DFT results

Compound; Symmetry; System; Theory; Remark; Result
ZrNCl on MoTe2; -; -; r2SCAN+rVV10 with HSE06 band edges; this method failed a lab check: barrier for holes; VBO (MoTe2 − ZrNCl) 2.38 eV
Sb/InGaP2(001) metal-semiconductor junction; -; -; r²SCAN; -; interfacial energy 0.564 J/m²
Ta4GaC3; P63/mmc; wavelength: 633, thickness: 10; r²SCAN; -; "CIELAB b* 2; chroma C* 4; planar-surface αs 44 %; daylight transmittance at a film thickness of 10 nm 13 %; width of the photon-energy interval showing hyperbolic behaviour 0.00 eV; reflectance difference between polarizations at 633 nm 7 points"
Au4Cr; I4/m, tetragonal; -; r²SCAN; -; "mass density 16.35 g/cc; decomposition energy ΔEd (compound minus competing phases) -5 meV per atom; cohesive energy (E_coh) 3.52 eV atom⁻¹; total density of states (TDOS) at EF 0.25 per eV per atom"
ScAl3(110)/t-HfO2(100) junction, fit 2; -; -; r2SCAN+rVV10; -; "shortest film–substrate distance 1.82 angstrom; interface dipole 1.39 eV"
CaFI on SnS2; -; -; HSE06 with r2SCAN's spin-orbit shift; -; "calculated band gap Eg of SnS2 2.46 eV; calculated band gap Eg of CaFI 5.25 eV"
Pb3O4(100)/CaZn2As2(0001) junction; -; -; r2SCAN+rVV10; -; "work of separation 0.621 J/m²; shortest film–substrate distance 2.04 angstrom; interface dipole 0.0387 eV"
Si1−xGex (x = 0.21875)/Si1−xSnx (x = 0.09375) heterojunction, pseudomorphic on Si(001); -; -; HSE06 + SOC; -; "CBO (Si0.90625Sn0.09375 − Si0.78125Ge0.21875) -0.0953 eV; VBO (Si0.78125Ge0.21875 − Si0.90625Sn0.09375) -0.168 eV; calculated band gap Eg of Si0.78125Ge0.21875 0.956 eV; calculated band gap Eg of Si0.90625Sn0.09375 0.693 eV"
NbSb2(20-1)/Sb2AsS2(20-1) junction; -; -; r2SCAN+rVV10; this method failed a lab check: work of separation; work of separation 0.486 J/m²
Ba2ZrO4(001)/CsF(100) heterojunction; -; -; r2SCAN+rVV10 with HSE06 band edges; -; "VBO (Ba2ZrO4 − CsF) 2.83 eV; CBO (Ba2ZrO4 − CsF) 0.0912 eV"
RhTe(10-11)/Ca4As2O(101) junction; -; -; r2SCAN+rVV10; -; "shortest film–substrate distance 2.48 angstrom; interface dipole 2.05 eV"
BaSiN2(010)/SiO2(100) (P43212) heterojunction, fit 2; -; -; r2SCAN+rVV10 with HSE06 band edges; -; "VBO (BaSiN2 − SiO2) 4.06 eV; CBO (BaSiN2 − SiO2) 0.602 eV"